Formula; Symmetry; System; Functional; Theoretical E_gap [eV]
HfGeO₄; Cmmm, no. 65; ε_biax = -3.6% in the (100) plane; GGA-PBEsol; 1.64